Within rVV10, monoclinic TaAt$_4$ (C2/m, No. 12) is found to have a compression modulus of 21 GPa.

Within MACE-MPA-0 (machine-learned potential), Sr2La2O5 (Cmce) is found to have a Hill shear modulus of 45.24 GPa, an isotropic Young's modulus in the Voigt–Reuss–Hill (VRH) scheme of 117.9 GPa, a Poisson's ratio (Voigt–Reuss–Hill average) of 0.303, a polycrystalline longitudinal elastic wave velocity v$_l$ of 5.132 km s⁻¹, a polycrystalline transverse sound velocity of 2.728 km s⁻¹ and a Debye temperature from elastic constants of 358.8 K.